Calculated properties

* wurtzite Al0.75Sc0.25N alloyed with Be at 4.17% of the metal sites and O at 4.17% of the non-metal sites, unstressed single-domain crystal, disorder represented by a single Al34Sc12Be2N46O2 quasirandom cell: r²SCAN (remark: not checked against measurements) elastic constant C11 318 GPa, elastic constant C12 140 GPa, elastic constant C13 124 GPa, elastic constant C33 243 GPa, elastic constant C44 105 GPa
* GaN (P63mc), Si on N's site at the extrinsic stacking fault on (0001), charge -1: r²SCAN distance from Si to its nearest atom (on the site nearest the fault plane) 2.189 Å, distance from Si to its nearest atom (far from the fault) 2.19 Å
* isolated neutral Cl–Sr atom pair, lowest state identified, negative values mean the strontium end is negative: scalar-relativistic r²SCAN dipole moment (0.5 Å apart) 1.66 D, dipole moment (0.6 Å apart) 2.31 D, dipole moment (0.7 Å apart) 2.05 D, dipole moment (0.8 Å apart) 1.59 D, dipole moment (0.9 Å apart) 1.27 D, dipole moment (1 Å apart) 0.66 D
* the gas-phase reaction Ru(C2H5)Cp(CO)2 + SiH(NH2)3 → RuH(C2H5)(CO)2 + Si(NH2)3(cyclo[CHCHCHCHCH]), second reactant: a molecular model of a hydride on nitride; surface modeled: silicon nitride: ωB97X-V Ru-H distance (new bond in the first product) 1.54 Å, Ru-H Mayer bond order (new bond in the first product) 0.92, Hirshfeld charge on the Ru in the first product 0.28 e
* exchange reaction WF6(g) + BCl3(g) → WClF5(g) + BCl2F(g): PW6B95-D3(BJ)//ωB97X-D3(BJ) (remark: not checked against measurements) transition-state enthalpy at 298 K (relative to the separated reactants, singlet path, step 2 of 2) 56.8 kJ/mol
* AlCl* dissociation to Al* and Cl* on the Rh(111) surface: harmonic transition-state theory on r²SCAN+rVV10//rev-vdW-DF2 (remark: the same calculation in rev-vdW-DF2 missed its lab check on barriers; the slab's lower magnetic state isn't used) log10 of the forward rate constant in s⁻¹ (200 °C) 2.2, log10 of the forward rate constant in s⁻¹ (300 °C) 3.9, log10 of the forward rate constant in s⁻¹ (400 °C) 5.2, log10 of the backward rate constant in s⁻¹ (300 °C, per site at unit coverages) 8.9, log10 of the reaction probability per collision from the gas (300 °C) 0.0
* NH3-promoted aqueous Si–F hydrolysis in Si(SiH3)3–F (a model cluster for Si after halogen etching), associative attack at 1 molar etchant, with 3 more water molecules included explicitly: B3LYP-D4/C-PCM (remark: this method missed its lab check) Gibbs energy rise at 25 °C (between the two points that set ωB97M-V's barrier) 38.5 kJ/mol
* Li2AuIn (F-43m), relaxed using the r2SCAN functional: r²SCAN ballistic conductance per area (across the (001) plane) 0.772 ×10¹⁵ S/m², ballistic conductance per area (across the (110) plane) 0.751 ×10¹⁵ S/m², ballistic conductance per area (across the (111) plane) 0.767 ×10¹⁵ S/m²
* reaction Ni(Cp)* → Ni* + (Cp)* on Al/Ni-terminated NiAl(110) precovered with 2.4 Ni(Cp) per nm², cell cross-section 1.64 nm^2: optB88-vdW//rev-vdW-DF2 (remark: the same calculation in rev-vdW-DF2 missed its lab check on clean surfaces' barriers; the barrier may be too high, as the path starts above the reactants' lowest state; the saddle has no imaginary mode on a rigid slab; a lower path may have been missed; DFT didn't follow the whole path) activation barrier from the adsorbed reactant 1.41 eV, reverse activation barrier from the separately adsorbed products 0.54 eV
* clean (0001) surface of Ru, reaction NMe2* → NMe* + CH3* (ligand's decomposition on a metal; following HNMe2 → NMe2* + H), periodic surface cell, 1.01 nm²: r²SCAN+rVV10 (remark: not checked against measurements) reaction energy -1.01 eV, reaction energy (to the product, at the best site found) -1.09 eV
* slab model of the tetragonal ZrO2 (101) surface (P42/nmc, free-standing, 5 cation layers), orientation given for a 3.6 × 3.6 × 5.2 Å bulk cell, each surface carrying 3 adsorbed HCl per 45 Å²: r²SCAN+rVV10 (remark: not checked against measurements) change from the bulk in the spacing between cation layers 1 and 2 (counted from the surface, mean of both faces) 3.3 %, change from the bulk in the spacing between cation layers 2 and 3 (counted from the surface, mean of both faces) 1.5 %
* gas-phase reaction InH3 + H2S → InH2(SH) + H2: CCSD(T)//PBE0-D3(BJ) (remark: not checked against measurements) reaction enthalpy at 298 K -85.2 kJ/mol